First-principles data

AM05+U gives MgCdCu4O6 (space group Pmm2) (remark: doubtful: a missing or small moment may come from starting with too little spin, or none) a DOS within ~0.4 eV of EF of 0.306 states/eV per atom. HSE06 predicts that CrAl2ScN (space group P4/mmm) (remark: doubtful: it relaxed to a cell whose proportions differ from the given one's by over 8%) has a DOS within ~0.4 eV of EF of 0.378 states/eV per atom, a near-EF spin polarization of 12.10 %, a maximum phonon frequency at Γ (simulation cell) of 485.1 cm-1 and a max. atomic spin moment ms of 3.171 Bohr magnetons.